Simulation summary

Calculations on CsPbCl₅ (space group No. 71) with r2SCAN+rVV10 shifted to the HSE06 gap yield an index of refraction along a at a wavelength of 589 nm of 2.03, a n (E ∥ b, λ = 589 nm) of 2.09 and a n_c(589 nm) of 2.08.
With DFT (r2SCAN), we obtain for ScNi₄Cu₈ (space group No. 139) a Ni quadrupolar coupling constant C_Q (absolute value) of 9.86 MHz and a highest nuclear quadrupole resonance frequency of nickel of 5.38 MHz.
With r2SCAN+rVV10, we obtain for C₁₂H₁₁NO₇ (space group No. 2) a conduction-band effective mass along a of 4.5 m_e.
Calculations on Ta₂O₂(SO₄)₃ (space group No. 33) with r2SCAN + SOC yield a r2SCAN band gap with spin-orbit coupling of 4.31 eV.
Calculations on LaPd₄Sb₂ (space group No. 136) with DFT (r2SCAN) yield a reflectance at a wavelength of 450 nm of 47 %, a reflectance at a wavelength of 550 nm of 50 %, a reflectance at a wavelength of 633 nm of 53 % and a reflectance at a wavelength of 650 nm of 54 %.
With r2SCAN+U, we obtain for BaNiF₅ (space group No. 19) a calculated band gap of 1.4 eV.
With DFT (r2SCAN), we obtain for Ti₂VAlC (space group No. 123) a shear modulus of 108 GPa, a Young's modulus of 266 GPa, a Poisson ratio of 0.23, a density of 4.43 g/cm^3, a bulk modulus −V(∂P/∂V) of 165 GPa and a universal elastic anisotropy index of 0.15.
Calculations on Mg₂CrRh₉ (space group No. 123) with DFT (r2SCAN) yield a chromium 3d density of states at the Fermi energy per eV per chromium atom of 0.86 and a rhodium 4d density of states at the Fermi energy per eV per rhodium atom of 0.98.
With DFT (r2SCAN), we obtain for EuIrAl4Si2 (space group P4/mmm) a highest spin moment in any atom-centred sphere of 6.78 Bohr magnetons.
With r2SCAN+U+rVV10, we obtain for KCu₂MoCl₈ (space group No. 2) an electron DOS mass m_de of 4.3 m_e, an effective density of states in the conduction band at 300 K of 2.3e+20 cm⁻³, a gap to the next-higher conduction band in the same spin channel of 0.06 eV, an energy of the opposite-spin conduction band minimum above the CBM of 1.59 eV, a hole effective mass of 7.8 m_e and a valence band DOS mass of 5.3 m_e.
Calculations on K4RhSbCl12 (space group P4/mmm) with r2SCAN+rVV10 yield a VB1–VB2 splitting of 0.13 eV.
Calculations on Cu₂GeSe₂S (space group No. 44) with DFT (r2SCAN) yield a shear modulus of 29.9 GPa, a Young's modulus of 78.6 GPa, a Poisson ratio of 0.32, a density of 5.27 g/cm^3, a bulk modulus −V(∂P/∂V) of 71.3 GPa and a universal elastic anisotropy index of 1.0.
With DFT (r2SCAN), we obtain for Sc₆Mg₅Ag (space group No. 65) an electron occupation of the 3d subshell per scandium atom of 2.0, a barycentre of the filled part of the Sc 3d band referenced to the Fermi energy of -1.04 eV, an electron occupation of the 4d subshell per silver atom of 9.7 and a barycentre of the filled part of the Ag 4d band referenced to the Fermi energy of -5.10 eV.
With DFT (r2SCAN), we obtain for Sc₄Mg₃Pd (space group No. 123) a logarithmic derivative of the magnetic moment with respect to volume of 2.04 and a bulk modulus −V(∂P/∂V) of 57.8 GPa.
Calculations on BaLaAg₅Al₅ (space group No. 47) with DFT (r2SCAN) yield a ħω_p (intraband, unscreened) of 4.69 eV, a smallest eigenvalue of the unscreened plasma frequency tensor of 4.51 eV, a lowest bulk plasmon energy of 11.25 eV, a plasmonic FOM (−Re ε/Im ε) at 633 nm of 0.20, a solar absorptance α_s (opaque) of 41 % and a visible transmittance T_vis at a film thickness of 10 nm of 23 %.
With DFT (r2SCAN), we obtain for Cs₂TaClF₆ (space group No. 12) a VB1–VB2 splitting of 0.16 eV.
Calculations on Y6PtAs2S3 (space group C2/m) with DFT (r2SCAN) yield an imaginary dielectric function ε_2 (interband only) at 0.5 eV of 46, an imaginary dielectric function ε_2 (interband only) at 0.75 eV of 32, an imaginary dielectric function ε_2 (interband only) at 1 eV of 20, an imaginary dielectric function ε_2 (interband only) at 1.25 eV of 12, an imaginary dielectric function ε_2 (interband only) at 1.5 eV of 8.1 and an imaginary dielectric function ε_2 (interband only) at 2 eV of 4.8.
With r2SCAN+rVV10, we obtain for BaAgInP2 (space group C2/m) an In–P nearest-neighbor distance of 2.52 Å, an Ag–P nearest-neighbor distance of 2.55 Å and a Ba–P nearest-neighbor distance of 3.16 Å.
Calculations on Ca3Cu11 (space group Immm) with DFT (r2SCAN) yield an electron occupation of the 3d subshell per copper atom of 9.8 and a barycentre of the filled part of the Cu 3d band referenced to the Fermi energy of -3.04 eV.
With DFT (r2SCAN), we obtain for Zr₃RhPt₂Zn₂Al (space group No. 38) a Re(ε) at 633 nm of 8.8 and an imaginary permittivity ε″ at 633 nm of 25.
Calculations on FrNiPdF5 (space group Imma) with r2SCAN+U yield a Néel temperature of 20 K, a T_MF of 34 K, a Weiss constant θ of -19 K, a spin-wave bandwidth of 11 meV, a spin-wave velocity along the fastest direction of 4.4 km/s and a minimum spin-wave velocity of 1.9 km/s.
Calculations on Ti2NiSb (space group P21/m) with DFT (r2SCAN) yield a mean ε2 over 800–2500 nm (interband only, no Drude term) of 33.
Calculations on CsK₂AsS₄ (space group No. 121) with r2SCAN+rVV10 yield an in-plane (ab) electron effective mass of 1.1 m_e and an electron effective mass along [001] of 0.82 m_e.
With r2SCAN+U, we obtain for Ca₂FePdO₆ (space group No. 14) a Fe–O nearest-neighbor distance of 1.91 Å, a Pd–O nearest-neighbor distance of 1.99 Å and a Ca–O nearest-neighbor distance of 2.31 Å.